Simulation summary

At the transition-state theory on ωB97M-V//r2SCAN+rVV10 level, the reaction O-H* + (O)2AlEt* → (O)3Al* + C2H6 (later ligand exchange; following O-H* + AlEt3 → O-AlEt2* + C2H6 and then O-H* + O-AlEt2* → (O)2AlEt* + C2H6; the grafted Al is bonded to one Al, two O and one OH of the surface) on hydroxylated α-Al2O3(0001) surface (15.3 bridging OH nm⁻²) (1.37 nm² surface cell) (remark: r2SCAN+rVV10 missed its lab check on barriers) shows a log10 k (k in s⁻¹) at 100 °C of -15.0, a log10 k (k in s⁻¹) at 200 °C of -9.3, a log10 k (k in s⁻¹) at 300 °C of -5.6 and a log10 k (k in s⁻¹) at 400 °C of -3.0.

According to HSE06 on r2SCAN+rVV10 geometries, ZrO2, tetragonal, S.G. P42/nmc (pinned to the (101) surface mesh of the polar phase at +3% biaxial strain, own lowest-energy film orientation) (remark: not checked against measurements; the tetragonal cell is distorted, and is tetragonal only on average) has a calculated energy band gap of 5.68 eV.